{"compound": "freestanding HfO₂ membrane with (001) faces and 6 cation layers, derived from the tetragonal P42/nmc polymorph", "system": "hkl in the 3.6 × 3.6 × 5.2 Å cell setting, 1 HCl/25 Å² adsorbed on each face", "method": "r2SCAN+rVV10", "remark": "not checked against measurements; the film left that phase as it relaxed, and what it became depends on the search", "mean bond distance for surface chlorine with 1 nearest-neighbour cation [Å]": 2.44, "mean q_Bader of surface Cl bound to 1 cation [e]": -0.68, "mean bond length of surface oxygen with 2 cation neighbours [Å]": 1.96, "average net atomic charge (Bader) of surface oxygen with 2 cation neighbors [e]": -1.25, "mean bond length of surface oxygen with 3 cation neighbours [Å]": 2.04, "average net atomic charge (Bader) of surface oxygen with 3 cation neighbors [e]": -1.28}
{"compound": "a free-standing (001) film of 6 cation layers cut from β (C2/m) Ga2O3", "system": "indexed on a 12.2 × 3.0 × 5.8 Å cell, 2×1 cell, with 1 × (O replaced by 2 Cl) on each face per 37 Å² cell", "method": "r2SCAN+rVV10", "remark": "not checked against measurements", "mean bond distance for surface chlorine with 1 nearest-neighbour cation [Å]": 2.10, "mean q_Bader of surface Cl bound to 1 cation [e]": -0.54}